DFT results

OH-terminated amorphous SiO₂ (4.1 OH nm⁻²), reaction O-H* + Cu(dmap)2 → O-Cu(dmap)* + Hdmap (Cu(dmap)2 = bis(1-dimethylamino-2-propoxo)copper) at a full inhibitor layer of (dimethylamino)trimethylsilane (bound by SiMe3(NMe2) + H* → SiC3H9* + C2H7N; 2.8 per nm²), less one molecule per cell,, cell footprint 1.45 nm², gas pressure set to 10 Pa by transition-state theory on HSE06-D3(BJ)//r2SCAN+rVV10 (remark: not checked against measurements; an unconfirmed saddle; one patch of a glass that a learned potential made; the slab has a lower form; with estimated vibrations) => Arrhenius activation energy E_a with the adsorbed state as initial state, T = 250 °C 0.92 eV, log10 of the rate constant from the adsorbed state in s⁻¹ at 250 °C 3.0, log10 of the reaction probability at 250 °C -6.3
unpassivated, adsorbate-free p(2x2) Ge(100) with asymmetric surface dimers, reaction PH2(tBu) → PH(tBu)* + H* (PH2(tBu) = (tert-butyl)phosphine), A = 1.28 nm² per cell by r2SCAN+rVV10 => d_TS(P–Ge) of the bond formed in the reaction 2.34 Å, d_TS(H–Ge) of the bond formed in the reaction 1.93 Å, d_TS(P–H) of the bond cleaved in the reaction 1.66 Å, lower bound on the imaginary frequency of the transition state 773 cm-1, ZPE correction to E_TS (reference: separated reactants) -0.06 eV
H/4H-SiC(0001) (one H on every first-layer Si), reaction Si-H* + Mo(PhEt)2 → Si-Mo(PhEt)(PhEt·H)* (Mo(PhEt)2 = bis(ethylbenzene)molybdenum), A = 0.98 nm² per cell by r2SCAN+rVV10 (remark: crowded by its periodic images; on the hexagonally stacked one of this polytype's two terraces; other bonds change too) => d_TS(H–C) of the bond formed in the reaction 1.56 Å, d_TS(Mo–Si) of the bond formed in the reaction 2.58 Å, d_TS(Si–H) of the bond cleaved in the reaction 2.42 Å, lower bound on the imaginary frequency of the transition state 692 cm-1
clean (0001) facet of Ru, H2O adsorbed on a full inhibitor layer of butanoic acid (bound by nPrCOOH → C4H7O2* + ½ H2; 6.3 per nm²), A = 1.57 nm² per cell by transition-state theory on rev-vdW-DF2//r2SCAN+rVV10 (remark: r2SCAN+rVV10 missed its lab check on layers' densities and losses; includes a rearrangement of the surface) => activation energy for molecular desorption from the Arrhenius equation at 250 °C 0.69 eV, log10(k_des/s⁻¹) for molecular desorption at 150 °C 9.0, log10(k_des/s⁻¹) for molecular desorption at 250 °C 10.6, log10(k_des/s⁻¹) for molecular desorption at 350 °C 11.7, log10(k_des/s⁻¹) for molecular desorption at 450 °C 12.4
bare NiAl(110) surface, butanethiol adsorbed, A = 0.92 nm² per cell by RPBE//r2SCAN+rVV10 (remark: not checked against measurements) => molecular ΔE_ads (negative for binding) 0.14 eV
amorphous Si3N4 with 4.3 NH2 and 4.3 NH per nm², reaction [C2H4S2]H* + Ru(EtCp)2 → [C2H4S2]Ru(EtCp)* + EtCpH (Ru(EtCp)2 = bis(ethylcyclopentadienyl)ruthenium) at a full inhibitor layer of 1,2-ethanedithiol (bound by ethanedithiol + NH2* → C2H5S2* + NH3; 3.4 per nm²), 1.16 nm² cell by HSE06-D3(BJ)//r2SCAN+rVV10 (remark: not checked against measurements; its edge-sharing tetrahedra may be unusually reactive; one patch of a glass that a learned potential made; the reference layer relaxed to a lower form; the slab has a lower form) => E_TS − E(separated reactants) 1.06 eV, adsorbed-product state energy with respect to the isolated reactants 0.01 eV, net reaction energy with reactants and products at infinite separation 0.47 eV
hydroxylated monoclinic ZrO2(-111), with 4.5 bridging OH per nm², carrying the product of O-H* + Ru(EtCp)(NC4H4) → O-Ru(EtCp)* + pyrrole, reaction Ru(EtCp)* + H2 → RuH(EtCp)* + H* (with that H on an atom that held the fragment), A = 1.33 nm² per cell by r2SCAN+rVV10 (remark: not checked against measurements; the precursor's own reaction is doubtful) => adsorbed-product state energy with respect to the isolated reactants -0.87 eV
OH-terminated amorphous Al₂O₃ (7.2 OH nm⁻²), H2 adsorbed on a full inhibitor layer of trimethoxy(phenyl)silane (bound by SiPh(OMe)3 + H* → SiC8H11O2* + CH4O; 1.8 per nm²), A = 1.11 nm² per cell by rev-vdW-DF2//r2SCAN+rVV10 (remark: r2SCAN+rVV10 missed its lab check on layers' densities and losses; one patch of a glass that a learned potential made; the slab has a lower form) => molecular ΔE_ads (negative for binding) -0.08 eV
bare amorphous HfO₂ surface, reaction O-[C3H9Si]* + Hf(NMe2)4 → O-Hf(NMe2)3* + [C3H9Si]NMe2 (Hf(NMe2)4 = tetrakis(dimethylamido)hafnium) at a full inhibitor layer of (dimethylamino)trimethylsilane (bound by SiMe3(NMe2) → SiC3H9* + C2H6N*; 0.8 per nm²), cell footprint 1.19 nm², gas pressure set to 10 Pa by transition-state theory on ωB97M-V//r2SCAN+rVV10 (remark: not checked against measurements; one patch of a glass that a learned potential made; with estimated vibrations) => base-10 logarithm of the per-site net rate in s⁻¹ at 150 °C, assuming no competing reactions -3.7, base-10 logarithm of the per-site net rate in s⁻¹ at 250 °C, assuming no competing reactions -0.7, base-10 logarithm of the per-site net rate in s⁻¹ at 350 °C, assuming no competing reactions -1.6
bare Mo(110), reaction MoO2Cl2 → MoO2Cl* + Cl* at a full inhibitor layer of trichloro(propyl)silane (bound by Si(nPr)Cl3 → SiC3H7* + 3 Cl*; 2.0 per nm²), 1.54 nm² cell, gas at 10 Pa by transition-state theory on optB88-vdW//r2SCAN+rVV10 (remark: not checked against measurements; from a constrained structure, not a true saddle; the inhibitors move aside, over an unknown barrier; the top may be a constrained point on the way into the layer; with estimated vibrations) => log10 of the rate constant from the adsorbed state in s⁻¹ at 400 °C 11.3
bare TiN(100), Mo(CO)6 adsorbed on a full inhibitor layer of methanesulfonic acid (bound by MeSO3H → CH3SO3* + ½ H2; 5.6 per nm²), 1.78 nm² cell by r2SCAN+rVV10 => d_min(O_molecule–H_inhibitor) 2.55 Å, Δz of the precursor's Mo from the undisturbed layer's top heavy atom, positive above it 4.3 Å, net QTAIM (Bader) charge of the adsorbed species -0.01 e
bare Cu(111), reaction HfCl4 → HfCl3* + Cl* at a full inhibitor layer of imidazole (bound by imidazole → C3H3N2* + ½ H2; 6.1 per nm²), less one molecule per cell,, 1.48 nm² cell by r2SCAN+rVV10 => d_TS(Hf–Cl), reacting atoms 3.95 Å, d_TS(Cl–Cu), reacting atoms 4.13 Å